First-principles data

the (1 1 0) Co5Si surface (P4/mmm) (d_slab = 7.3 Å) was studied in DFT-PBEsol, where its density of states N(E) averaged over approximately E_F ± 0.2 eV equals 0.998 states/eV per atom, its spin polarization ratio near the Fermi energy equals -62.68 % and its largest on-site spin moment equals 1.861 Bohr magnetons.
MgHf4N5 (I4/m) was studied in r2SCAN+D3(BJ)-ATM, where its density of states N(E) averaged over approximately E_F ± 0.2 eV equals 0.200 states/eV per atom.
Within HISS, Zr2ZnN (Cmcm) is found to have a density of states N(E) averaged over approximately E_F ± 0.2 eV of 0.328 states/eV per atom.
Within optPBE-vdW, the (110) surface of SrCaAg (I4mm) (10.7 Å film) is found to have a density of states N(E) averaged over approximately E_F ± 0.2 eV of 0.895 states/eV per atom.